{"formula": "NbTeBr3", "sg": "P2/c", "xc": "r²SCAN+D3(BJ)-ATM", "calculated largest energy gap near the Fermi level [eV]": 0.871, "calculated highest occupied to lowest unoccupied eigenvalue gap [eV]": 0.871}
{"formula": "Ga3Al4BN8", "sg": "Cm", "case": "Pb_Ga center (site 2 of 2), 1 in 12", "xc": "DFT (PBEsol)", "calculated largest energy gap near the Fermi level [eV]": 1.814, "calculated highest occupied to lowest unoccupied eigenvalue gap [eV]": 0.039}
{"formula": "Zr3SnO8", "sg": "P-43m", "case": "Ga_Sn center, 1 in 4", "xc": "AM05", "calculated largest energy gap near the Fermi level [eV]": 4.008, "calculated highest occupied to lowest unoccupied eigenvalue gap [eV]": 0.000}
{"formula": "Cs4RhO4", "sg": "C2/m", "xc": "DFT (PBEsol)", "calculated largest energy gap near the Fermi level [eV]": 0.309, "calculated highest occupied to lowest unoccupied eigenvalue gap [eV]": 0.309}
{"formula": "Ga6P4AsSb", "sg": "Pm", "case": "Si_As center, 1 in 4", "xc": "DFT (PBEsol)", "calculated largest energy gap near the Fermi level [eV]": 0.260, "calculated highest occupied to lowest unoccupied eigenvalue gap [eV]": 0.000}
{"formula": "CdHg2ZnTe4", "sg": "P-4m2", "case": "Hg_Zn^{×} center, 32-atom cell", "xc": "HISS+SOC", "calculated largest energy gap near the Fermi level [eV]": 0.672, "calculated highest occupied to lowest unoccupied eigenvalue gap [eV]": 0.672}
{"formula": "BaCaBiBr", "sg": "R-3m", "xc": "DFT (r2SCAN)", "calculated largest energy gap near the Fermi level [eV]": 2.200, "calculated highest occupied to lowest unoccupied eigenvalue gap [eV]": 2.200}
{"formula": "Pb2CdSnTe4", "sg": "R3m", "xc": "DFT (r2SCAN)", "calculated largest energy gap near the Fermi level [eV]": 0.354, "calculated highest occupied to lowest unoccupied eigenvalue gap [eV]": 0.354}